DFT results

PBE+D3 gives the (101̄0) wurtzite CdTe surface (space group P6₃mc, #186) (8.1 Å slab) an ionisation energy of 5.34 eV. Experiment gives CdTe (F-43m) an ionisation energy of 5.8 eV.
DFT (PBE) predicts that the (001) MgSnO₃ surface (space group C2/m, #12) (6.0 Å slab) has an ionisation energy of 6.84 eV.
r2SCAN meta-GGA predicts that the (112̄0) CuPt-ordered In₀.₅Ga₀.₅Sb surface (9.1 Å slab) has an ionisation energy of 4.79 eV.
vdW-DF-cx predicts that a 2D slab of PdPtSe₂S₂ (space group P1̄, #2) (number of layers: 2) has an ionisation energy of 5.33 eV.
HSE06@PBE predicts that a sheet of AuBr has an ionisation energy of 5.67 eV.
rev-vdW-DF2 gives a 2D slab of ReAg₂Cl₆ (space group R3̄, #148) (layer number N = 1) an ionisation energy of 6.39 eV.
DFT (PBEsol) predicts that the (010) baddeleyite-type HfO₂ surface (7.8 Å slab) has an ionisation energy of 3.73 eV.
PBE+D3(BJ) predicts that a 2D slab of SiS₂ (space group P2₁/c, #14) (number of layers: 2) has an ionisation energy of 6.45 eV.
PBE0@PBE predicts that a (110) slab of AlAs (about 12 Å thick, with phosphorus in place of the outermost arsenic) has an ionisation energy of 6.16 eV.
DFT (PBEsol) gives the (010) BeCd₂SSe₂ surface (space group Imm2, #44) (18.4 Å slab) an ionisation energy of 5.46 eV.
r2SCAN+D3(BJ) gives a 2D slab of InGa₅Se₆ (space group Cm, #8) (layer number N = 1) (remark: doubtful) an ionisation energy of 6.04 eV.
HSE06@PBE gives the (100) TlGaSe₂ surface (space group I4/mcm, #140) (3.9 Å slab) an ionisation energy of 5.93 eV.
DFT (PBEsol) gives the (11-20) surface of InGaAlAs3 (space group P3m1) (6.2 Å film) an ionisation energy of 5.14 eV.
DFT-LDA gives a 2D slab of ordered Sb₂S₁.₅Te₁.₅ (space group Cm, #8) (layer number N = 1) (remark: doubtful) an ionisation energy of 6.06 eV.
DFT (PBE) predicts that the (100) beta-NaFeO2-type MgSiN₂ surface (10.6 Å slab) has an ionisation energy of 4.77 eV.
r2SCAN meta-GGA predicts that the (0001) alpha-Al₂O₃ surface (space group R3̄c, #167) (6.5 Å slab) has an ionisation energy of 7.45 eV.
DFT (PBEsol) gives the (010) Li₂LuBiS₄ surface (space group C2/m, #12) (5.8 Å slab) an ionisation energy of 4.78 eV.
r2SCAN+D3(BJ) gives a 2D slab of Janus SnSSe (space group P3m1, #156) (number of layers: 4) (remark: doubtful) an ionisation energy of 6.67 eV.
PBE+D3(BJ) predicts that a sheet of Zr2N2ClBr (space group R3m) (2 layers) (remark: doubtful) has an ionisation energy of 6.01 eV.
PBE0@PBE predicts that a 2D slab of alpha-PbO (number of layers: 2) has an ionisation energy of 5.39 eV.
DFT (PBE) predicts that the (112̄0) PtSeTe surface (space group P3m1, #156) (3.9 Å slab) has an ionisation energy of 4.16 eV.
r2SCAN meta-GGA gives the (112̄0) In₂GaPAs₂ surface (space group P3m1, #156) (8.4 Å slab) an ionisation energy of 5.29 eV.
HSE06@PBE gives the (112̄0) YSeH surface (space group P6̄m2, #187) (5.7 Å slab) an ionisation energy of 4.81 eV.
DFT (PBE) gives the (112̄0) ordered InP₀.₅Sb₀.₅ surface (space group P3m1, #156) (17.8 Å slab) an ionisation energy of 4.53 eV.
DFT (PBEsol) gives the (100) ordered Zr₀.₅Ti₀.₅O₂ surface (space group Pmn2₁, #31) (5.8 Å slab) an ionisation energy of 7.54 eV.
DFT (PBEsol) predicts that the (010) surface of InAlO3 (space group Cc) (6.1 Å film) has an ionisation energy of 6.51 eV.
WC predicts that the (112̄0) InGaNAs surface (space group R3m, #160) (7.6 Å slab) has an ionisation energy of 5.02 eV.
DFT (PBEsol) predicts that the (11-20) surface of CdHgSTe (space group P3m1) (8.9 Å film) has an ionisation energy of 5.32 eV.
r2SCAN meta-GGA predicts that the (112̄0) LaAlH₆ surface (space group R3̄m, #166) (12.9 Å slab) has an ionisation energy of 5.65 eV.
HSE06 hybrid DFT gives the (010) GeSc₂SeTe₃ surface (space group Imm2, #44) (8.8 Å slab) an ionisation energy of 4.96 eV.
DFT (PBE) predicts that the (10-10) surface of Pb2SSe (space group R-3m) (4.9 Å film) has an ionisation energy of 4.66 eV.
PBE0@PBE predicts that a (112̄0) slab of GeTe (roughly 10 angstroms thick) has an ionisation energy of 5.21 eV.